First-principles data

Calculations on the (110) facet of monoclinic SrMoSiO5 (C2/c, No. 15) (outermost layer SiO, subsurface O, from the bulk band edges) with HSE06 yield an electron affinity χ of 5.2 eV.